- MnZr2Cl6 [P-3m1, #164], temperature: 300: Boltzmann equation in r²SCAN+U+rVV10 (remark: without scattering by spins) mean lattice thermal conductivity in r2SCAN+U with dispersion forces at 300 K 14.1 W/(m K), lattice thermal conductivity in its worst direction at 300 K by the Boltzmann equation in r2SCAN+U 0.86 W/(m K), ratio of the best direction's lattice thermal conductivity to the worst's at 300 K by the Boltzmann equation in r2SCAN+U 24.06